crystal; symmetry; case; functional; result
AgHg2BSe4; I-4; +1.6% biaxial strain in the (001) plane; hybrid DFT (HSE06); "calculated smallest valence-to-conduction band gap at the same k-point 0.589 eV; strain-induced change in total energy 2.442 meV atom⁻¹; average in-plane stress (tensile positive) 1.007 GPa"
RbNaSc2S4; P-6m2; -; hybrid DFT (HSE06); calculated smallest valence-to-conduction band gap at the same k-point 3.560 eV
K2InH5; P4/mmm; -; DFT-LDA; calculated smallest valence-to-conduction band gap at the same k-point 0.829 eV
InSiP; R3m; -; hybrid DFT (HSE06); calculated smallest valence-to-conduction band gap at the same k-point 1.536 eV
CuHg2InTe4; I-42m; -; hybrid DFT (HSE06); calculated smallest valence-to-conduction band gap at the same k-point 0.421 eV
LiHfIrPb; F-43m; -; DD-r2SCANH; calculated smallest valence-to-conduction band gap at the same k-point 1.511 eV
CaCdAsH; P6_3mc; uniaxially strained by +1.5% along [11-20], zero transverse strain; B1WC; "calculated smallest valence-to-conduction band gap at the same k-point 1.945 eV; strain-induced change in total energy 1.302 meV atom⁻¹; uniaxial stress σ (positive in tension) 1.536 GPa"
BaAl2Se2Te2; Cccm; -; hybrid DFT (HSE06); calculated smallest valence-to-conduction band gap at the same k-point 3.383 eV